At the WC level, tetragonal AuCu$_3$Hg$_4$ (P4/mmm) (constrained to the AuCu$_3$Zn$_4$ lattice) shows an electronic density of states near the Fermi level (within about 0.2 eV) of 0.219 states/eV per atom. At the DFT (r2SCAN) level, orthorhombic IrNiSi$_2$ (Pmc2$_1$) shows an electronic density of states near the Fermi level (within about 0.2 eV) of 0.304 states/eV per atom. At the r2SCAN+SOC level, SrAu2AgAl2 (P-3m1) shows an electronic density of states near the Fermi level (within about 0.2 eV) of 0.327 states/eV per atom. According to rVV10+SOC, hexagonal HfWSe$_2$Te$_2$ (P-6m2) has an electronic density of states near the Fermi level (within about 0.2 eV) of 0.410 states/eV per atom.